DFT results

## C6H8Cl2N2O2Zn (Pc, no. 7)
r2SCAN+rVV10 results
density-of-states mass of conduction electrons: 9.6 m_e
effective density of states in the conduction band at 300 K: 7.5e+20 cm^-3
energy of the next conduction band above the lowest one: 0.00 eV
effective mass of holes: 6.1 m_e
density-of-states mass md* for holes: 9.3 m_e
NV (300 K): 7.2e+20 cm^-3

## Tl2CeNpSe4 (P2/m)
r2SCAN+rVV10 results
density-of-states mass of conduction electrons: 7.2 m_e
effective density of states in the conduction band at 300 K: 4.9e+20 cm^-3
energy offset of the next same-spin conduction band: 0.00 eV
separation between the spin-up and spin-down conduction band minima: 0.23 eV
density-of-states mass md* for holes: 16 m_e
NV (300 K): 1.5e+21 cm^-3

## Na6SeO6 (R-3, no. 148)
DFT (r2SCAN) results
density-of-states mass of conduction electrons: 0.42 m_e
effective density of states in the conduction band at 300 K: 6.8e+18 cm^-3
energy of the next conduction band above the lowest one: 2.88 eV
effective mass of holes: 19 m_e
density-of-states mass md* for holes: 30 m_e
NV (300 K): 4e+21 cm^-3

## LiCuCrF6 (C2/c, no. 15)
r2SCAN+U results
density-of-states mass of conduction electrons: 6.6 m_e
effective density of states in the conduction band at 300 K: 4.3e+20 cm^-3
energy offset of the next same-spin conduction band: 0.06 eV
separation between the spin-up and spin-down conduction band minima: 3.39 eV
effective mass of holes: 8.2 m_e
density-of-states mass md* for holes: 6.9 m_e

## Ba2AlUO6 (Fm-3m, no. 225)
r2SCAN+U results
density-of-states mass of conduction electrons: 9.6 m_e
effective density of states in the conduction band at 300 K: 7.5e+20 cm^-3
energy offset of the next same-spin conduction band: 0.06 eV
density-of-states mass md* for holes: 34 m_e
NV (300 K): 5.1e+21 cm^-3
E(VB) − E(VB−1) in the spin channel of the valence-band maximum: 0.94 eV

## BaCuF5 (Imma)
DFT (r2SCAN) results
density-of-states mass of conduction electrons: 10 m_e
effective density of states in the conduction band at 300 K: 7.9e+20 cm^-3
energy offset of the next same-spin conduction band: 0.63 eV
effective mass of holes: 12 m_e
density-of-states mass md* for holes: 13 m_e
NV (300 K): 1.2e+21 cm^-3

## Cd(NH3)2S (C2/c, no. 15)
r2SCAN+rVV10 results
density-of-states mass of conduction electrons: 0.32 m_e
effective density of states in the conduction band at 300 K: 4.6e+18 cm^-3
energy of the next conduction band above the lowest one: 1.01 eV
effective mass of holes: 1.5 m_e
density-of-states mass md* for holes: 6.7 m_e
NV (300 K): 4.3e+20 cm^-3

## BaBe2AsP (I4mm, no. 107)
DFT (r2SCAN) results
density-of-states mass of conduction electrons: 0.77 m_e
effective density of states in the conduction band at 300 K: 1.7e+19 cm^-3
energy of the next conduction band above the lowest one: 0.28 eV
effective mass of holes: 0.35 m_e
density-of-states mass md* for holes: 0.85 m_e
NV (300 K): 2e+19 cm^-3

## C26H18N8O6 (P-1, no. 2)
r2SCAN+rVV10 results
density-of-states mass of conduction electrons: 8.5 m_e
effective density of states in the conduction band at 300 K: 6.2e+20 cm^-3
energy of the next conduction band above the lowest one: 0.06 eV
effective mass of holes: 31 m_e
density-of-states mass md* for holes: 11 m_e
NV (300 K): 8.9e+20 cm^-3

## Li2Pb3PaS6 (C2/m)
DFT (r2SCAN) results
density-of-states mass of conduction electrons: 1.7 m_e
effective density of states in the conduction band at 300 K: 5.7e+19 cm^-3
energy offset of the next same-spin conduction band: 0.00 eV
separation between the spin-up and spin-down conduction band minima: 0.13 eV
density-of-states mass md* for holes: 15 m_e
NV (300 K): 1.4e+21 cm^-3

## Li2O (lithium oxide) (P4_2/mnm, no. 136)
DFT (r2SCAN) results
density-of-states mass of conduction electrons: 0.85 m_e
effective density of states in the conduction band at 300 K: 2e+19 cm^-3
energy of the next conduction band above the lowest one: 0.01 eV
effective mass of holes: 1.9 m_e
density-of-states mass md* for holes: 2.6 m_e
NV (300 K): 1.1e+20 cm^-3

## Ca2TiMoO6 (P2_1/c, no. 14)
r2SCAN+U results
density-of-states mass of conduction electrons: 2.4 m_e
effective density of states in the conduction band at 300 K: 9.3e+19 cm^-3
energy offset of the next same-spin conduction band: 0.20 eV
effective mass of holes: 5.7 m_e
density-of-states mass md* for holes: 7.0 m_e
NV (300 K): 4.7e+20 cm^-3

## Rb3CaPb2Br9 (P-3m1, no. 164)
r2SCAN+rVV10 results
density-of-states mass of conduction electrons: 0.51 m_e
effective density of states in the conduction band at 300 K: 9.2e+18 cm^-3
energy of the next conduction band above the lowest one: 0.12 eV
effective mass of holes: 0.67 m_e
density-of-states mass md* for holes: 0.63 m_e
NV (300 K): 1.3e+19 cm^-3

## Ca6Au2N3Cl (P-3m1, no. 164)
DFT (r2SCAN) results
density-of-states mass of conduction electrons: 1.0 m_e
effective density of states in the conduction band at 300 K: 2.5e+19 cm^-3
energy of the next conduction band above the lowest one: 0.20 eV
effective mass of holes: 7.1 m_e
density-of-states mass md* for holes: 23 m_e
NV (300 K): 2.8e+21 cm^-3

## NaTlBr4 (Cmcm, no. 63)
r2SCAN+rVV10 results
density-of-states mass of conduction electrons: 0.57 m_e
effective density of states in the conduction band at 300 K: 1.1e+19 cm^-3
energy of the next conduction band above the lowest one: 0.18 eV
effective mass of holes: 1.7 m_e
density-of-states mass md* for holes: 3.3 m_e
NV (300 K): 1.5e+20 cm^-3

## K2PbZr3O8 (R3m, no. 160)
DFT (r2SCAN) results
density-of-states mass of conduction electrons: 2.9 m_e
effective density of states in the conduction band at 300 K: 1.2e+20 cm^-3
energy of the next conduction band above the lowest one: 0.00 eV
effective mass of holes: 2.1 m_e
density-of-states mass md* for holes: 5.5 m_e
NV (300 K): 3.3e+20 cm^-3

## C6H12Cl2MnN4O2 (P21/c)
r2SCAN+rVV10 results
density-of-states mass of conduction electrons: 8.7 m_e
effective density of states in the conduction band at 300 K: 6.5e+20 cm^-3
energy offset of the next same-spin conduction band: 0.30 eV
density-of-states mass md* for holes: 16 m_e
NV (300 K): 1.6e+21 cm^-3
E(VB) − E(VB−1) in the spin channel of the valence-band maximum: 0.58 eV

## CaGa2S4 (calcium thiogallate) (Fddd, no. 70)
DFT (r2SCAN) results
density-of-states mass of conduction electrons: 1.2 m_e
effective density of states in the conduction band at 300 K: 3.2e+19 cm^-3
energy of the next conduction band above the lowest one: 0.16 eV
effective mass of holes: 0.97 m_e
density-of-states mass md* for holes: 1.7 m_e
NV (300 K): 5.7e+19 cm^-3

## BiCdSe2Br (Pnma, no. 62)
r2SCAN+rVV10 results
density-of-states mass of conduction electrons: 0.66 m_e
effective density of states in the conduction band at 300 K: 1.3e+19 cm^-3
energy of the next conduction band above the lowest one: 0.00 eV
effective mass of holes: 1.8 m_e
density-of-states mass md* for holes: 2.7 m_e
NV (300 K): 1.1e+20 cm^-3

## C10H16Ag2I4N4 (P-1, no. 2)
r2SCAN+rVV10 results
density-of-states mass of conduction electrons: 2.3 m_e
effective density of states in the conduction band at 300 K: 8.6e+19 cm^-3
energy of the next conduction band above the lowest one: 0.24 eV
effective mass of holes: 3.1 m_e
density-of-states mass md* for holes: 4.4 m_e
NV (300 K): 2.3e+20 cm^-3

## RbAuF6 (R-3m, no. 166)
DFT (r2SCAN) results
density-of-states mass of conduction electrons: 18 m_e
effective density of states in the conduction band at 300 K: 1.9e+21 cm^-3
energy of the next conduction band above the lowest one: 0.00 eV
effective mass of holes: 5.5 m_e
density-of-states mass md* for holes: 10 m_e
NV (300 K): 8.4e+20 cm^-3

## K2AgVCl6 (I4/m)
r2SCAN+U+rVV10 results
density-of-states mass of conduction electrons: 14 m_e
effective density of states in the conduction band at 300 K: 1.2e+21 cm^-3
energy offset of the next same-spin conduction band: 0.82 eV
effective mass of holes: 5.8 m_e
density-of-states mass md* for holes: 6.0 m_e
NV (300 K): 3.7e+20 cm^-3

## Cs2NaAg3F12 (R-3, no. 148)
DFT (r2SCAN) results
density-of-states mass of conduction electrons: 35 m_e
effective density of states in the conduction band at 300 K: 5.2e+21 cm^-3
energy of the next conduction band above the lowest one: 0.00 eV
effective mass of holes: 6.0 m_e
density-of-states mass md* for holes: 8.1 m_e
NV (300 K): 5.8e+20 cm^-3

## Y2PdTe3 (Pnma, no. 62)
r2SCAN+rVV10 results
density-of-states mass of conduction electrons: 0.96 m_e
effective density of states in the conduction band at 300 K: 2.4e+19 cm^-3
energy of the next conduction band above the lowest one: 0.00 eV
effective mass of holes: 0.53 m_e
density-of-states mass md* for holes: 1.1 m_e
NV (300 K): 3.1e+19 cm^-3

## SrCo2(PO4)2·2H2O (C2/m)
r2SCAN+U results
density-of-states mass of conduction electrons: 34 m_e
effective density of states in the conduction band at 300 K: 4.9e+21 cm^-3
energy offset of the next same-spin conduction band: 0.00 eV
effective mass of holes: 4.7 m_e
density-of-states mass md* for holes: 6.1 m_e
NV (300 K): 3.8e+20 cm^-3

## MgCdSnO4 (Imma)
DFT (r2SCAN) results
density-of-states mass of conduction electrons: 0.26 m_e
effective density of states in the conduction band at 300 K: 3.4e+18 cm^-3
energy of the next conduction band above the lowest one: 3.51 eV
effective mass of holes: 2.0 m_e
density-of-states mass md* for holes: 4.6 m_e
NV (300 K): 2.4e+20 cm^-3

## RbLiSO4 (lithium rubidium sulfate) (P2_1/c, no. 14)
DFT (r2SCAN) results
density-of-states mass of conduction electrons: 0.58 m_e
effective density of states in the conduction band at 300 K: 1.1e+19 cm^-3
energy of the next conduction band above the lowest one: 0.26 eV
effective mass of holes: 44 m_e
density-of-states mass md* for holes: 23 m_e
NV (300 K): 2.8e+21 cm^-3

## Cs3Rb4NaBr8 (R-3m)
r2SCAN+rVV10 results
density-of-states mass of conduction electrons: 0.39 m_e
effective density of states in the conduction band at 300 K: 6.1e+18 cm^-3
energy of the next conduction band above the lowest one: 0.83 eV
effective mass of holes: 3.8 m_e
density-of-states mass md* for holes: 8.7 m_e
NV (300 K): 6.4e+20 cm^-3

## C10H12N2NiO6S2 (P-1, no. 2)
r2SCAN+rVV10 results
density-of-states mass of conduction electrons: 8.5 m_e
effective density of states in the conduction band at 300 K: 6.2e+20 cm^-3
energy offset of the next same-spin conduction band: 0.01 eV
separation between the spin-up and spin-down conduction band minima: 0.02 eV
effective mass of holes: 3.6 m_e
density-of-states mass md* for holes: 2.9 m_e

## cubic double perovskite Sr2MnWO6 (Fm-3m, no. 225)
r2SCAN+U results
density-of-states mass of conduction electrons: 5.7 m_e
effective density of states in the conduction band at 300 K: 3.4e+20 cm^-3
energy offset of the next same-spin conduction band: 0.08 eV
effective mass of holes: 9.7 m_e
density-of-states mass md* for holes: 16 m_e
NV (300 K): 1.6e+21 cm^-3

## RbNb2PSe10 (Pc, no. 7)
r2SCAN+rVV10 results
density-of-states mass of conduction electrons: 8.1 m_e
effective density of states in the conduction band at 300 K: 5.8e+20 cm^-3
energy of the next conduction band above the lowest one: 0.00 eV
effective mass of holes: 2.5 m_e
density-of-states mass md* for holes: 5.4 m_e
NV (300 K): 3.2e+20 cm^-3

## KAuTe2 (P4/mbm, no. 127)
r2SCAN+rVV10 results
density-of-states mass of conduction electrons: 4.9 m_e
effective density of states in the conduction band at 300 K: 2.7e+20 cm^-3
energy of the next conduction band above the lowest one: 0.00 eV
effective mass of holes: 1.1 m_e
density-of-states mass md* for holes: 3.1 m_e
NV (300 K): 1.4e+20 cm^-3